Within PBE, a neutral vacancy on the Al sublattice in Ga$_{3}$AlPAs$_{3}$ (space group #38) (supercell size: 32 atoms, reference: pure elements) is found to have an energy of formation of 3.48 eV.

Neutral antisite Cd on the Zn sublattice in ZnCd$_{3}$Te$_{4}$ (space group #215) (supercell size: 32 atoms, reference: pure elements) was studied in PET-OMAD-S (machine-learned potential), where its energy of formation equals 0.02 eV.

A neutral Na interstitial in NaAlSi (space group Cmme) (under -1% of biaxial strain in the (110) plane, 24-atom cell, from the pure elements) was studied in revTPSS (remark: doubtful: it includes the strain energy of another functional's geometry), where its energy of formation equals 1.14 eV.

Within BLYP, a neutral vacancy on the In sublattice in MgInAlO$_{4}$ (space group #74) (supercell size: 28 atoms, reference: pure elements) (remark: doubtful: it includes the strain energy of another functional's geometry) is found to have an energy of formation of 6.63 eV.

Neutral antisite W on the Nb sublattice in NbWC$_{2}$ (space group #187) (supercell size: 32 atoms, reference: pure elements) was studied in r²SCAN, where its energy of formation equals 1.64 eV.

Within PBE, a neutral vacancy on the O sublattice (site 6 of 6) in WReO$_{6}$ (space group #65) (supercell size: 24 atoms, reference: pure elements) (remark: doubtful: it includes the strain energy of another functional's geometry) is found to have an energy of formation of 3.84 eV.

A neutral O vacancy (next to 1 Ge and 2 Hf) in HfGeO4 (space group Cmmm) (under -0.8% of biaxial strain in the (010) plane (on the ordered crystal's own axes), 24-atom cell, from the pure elements) was studied in PBEsol, where its energy of formation equals 5.21 eV.

Neutral antisite Hf on the Be sublattice (site 2 of 3) in Be$_{10}$HfZr (space group #191) (supercell size: 36 atoms, reference: pure elements) was studied in PBEsol (remark: doubtful: it includes the strain energy of another functional's geometry), where its energy of formation equals 3.85 eV.

Within PBE, neutral antisite Ag on the Cu sublattice in AgCuO (space group #67) (supercell size: 24 atoms, reference: pure elements) is found to have an energy of formation of 0.61 eV.

A neutral vacancy on the Lu sublattice in AuBe5-type LuCu$_{5}$ (Lu-rich limit, 24-atom supercell) was studied in r²SCAN, where its energy of formation equals 3.55 eV.

A neutral vacancy on the Sb sublattice (site 2 of 2) in In$_{5}$P$_{3}$Sb$_{2}$ (space group #8) (supercell size: 30 atoms, reference: pure elements) was studied in r²SCAN (remark: doubtful), where its energy of formation equals 2.26 eV.

A neutral vacancy on the O sublattice (2-fold site) in beta-manganese(II) pyrovanadate (supercell size: 33 atoms, reference: pure elements) was studied in RPBE (remark: not the ground state; doubtful: it includes the strain energy of another functional's geometry), where its energy of formation equals 3.94 eV.

Within RPBE, a neutral vacancy on the C sublattice in cubic titanium(IV) carbide (Ti-rich limit, 32-atom supercell) (remark: doubtful: it includes the strain energy of another functional's geometry) is found to have an energy of formation of -1.03 eV.

Within PBEsol, a neutral Y vacancy in YSc3O6 (space group R3) (40-atom cell, from the pure elements) is found to have an energy of formation of 12.51 eV.

A neutral vacancy on the As sublattice (site 4 of 4) in Ga$_{5}$As$_{4}$Sb (space group #8) (supercell size: 30 atoms, reference: pure elements) was studied in PBE (remark: doubtful), where its energy of formation equals 2.76 eV.

A neutral vacancy on the P sublattice (site 4 of 6) in beta-ruthenium tetraphosphide (space group #2) (P-rich limit, 30-atom supercell) was studied in MACE-MPA-0 (machine-learned potential), where its energy of formation equals 2.12 eV.